compound	space group	theory	elastic Debye temperature [K]
AlB2-type YB2	P6/mmm	PBEsol	800.3